Calculated properties

| Compound | Space group | System | Functional | Remark | Average nearest-neighbour interatomic distance [Å] | Geometric slab thickness excluding atomic radii [Å] | Shortest nearest-neighbor distance [Å] |
|---|---|---|---|---|---|---|---|
| FeCoSi4 | #166 | (11-20) slab, slab thickness = 3.8 Å | PBE | doubtful | 2.289 | 2.093 | 2.281 |